CrZrCN [R3m, no. 160], neutral H_i defect, 28-atom supercell, referenced to the pure elements | DFT-r2SCAN (remark: not the ground state) | defect formation enthalpy ΔHf: 0.82 eV
La6RhCo [R-3] | DFT-HSE06 (remark: doubtful: it includes the strain energy of another functional's geometry) | ΔHf: -0.21 eV per atom
ruthenium oxide (RuO2) [P4_2/mnm, no. 136], P_Ru defect, 12.5% P doping | DFT-r2SCAN | cell length a: 4.454 angstrom | c: 3.034 angstrom | avg. dopant–NN distance (6 neighbors): 1.743 angstrom | volume change per atom: -3.469 %
Ni5SiSe2 [I4/mmm] | HSE06+D3(BJ) | average DOS within approximately ±0.2 eV of the Fermi level: 0.384 states/eV per atom
Ta4MoSSe9 [R3m, no. 160], neutral S_Se defect (site 2 of 9), 45-atom simulation cell | rVV10 | average DOS within approximately ±0.4 eV of the Fermi level: 0.572 states/eV per atom
Rb4SSe(101) surface [P4/mmm, no. 123], slab thickness = 13.5 Å | HISS | ionization potential: 3.67 eV
Ta6Nb2CN3 [P2/m, no. 10], Sb_Nb defect, sublattice concentration 1/4 | DFT-r2SCAN | cell length a: 5.330 angstrom | b: 3.087 angstrom | c: 10.07 angstrom | avg. dopant–NN distance (3 neighbors): 2.643 angstrom | volume change per atom: 1.887 %
Zr7TaHg8 [C2/m, no. 12], pair in the far arrangement | rMS-RPBEl | average DOS within approximately ±0.4 eV of the Fermi level: 0.866 states/eV per atom
ε-FeSi-type nickel monosilicide(001) surface, slab thickness = 6.7 Å | DFT-r2SCAN | average DOS within approximately ±0.2 eV of the Fermi level: 0.353 states/eV per atom
Sc3SnO [Pm-3m] | r²SCAN+D3(BJ)-ATM | average DOS within approximately ±0.4 eV of the Fermi level: 0.917 states/eV per atom
HfZr2Se2Te4 [Cm, no. 8], free-standing 2D crystal, thickness 1 layer | DFT-r2SCAN (remark: doubtful: it includes the strain energy of another functional's geometry) | ΔHf: -1.19 eV per atom
In2Al3P3Sb2(11-20) surface [R3m, no. 160], slab thickness = 6.2 Å | r²SCAN+D4 (remark: doubtful: it includes the strain energy of another functional's geometry) | E_surf: 0.72 J m⁻²